Computed values

## BiGa2Sb (space group P-4m2, no. 115), ordered P-4m2 structure with 67% unlike-atom pairs
MS1 results
remark: doubtful: it includes the strain energy of another functional's geometry
total energy minus that of the P-4m2 configuration in which 17% of pairs are unlike: 0.693 meV/atom